Calculated properties

With PET-OMat-S (machine-learned potential), we obtain for SrCuSn2Ge (I4mm) an elastic constant C44 of 16.90 GPa, a Poisson's ratio (Hill average) of 0.372, a longitudinal speed of sound in a polycrystal of 3.355 km/s, a transverse speed of sound in a polycrystal of 1.514 km/s and an elastic Debye temperature of 174.9 K.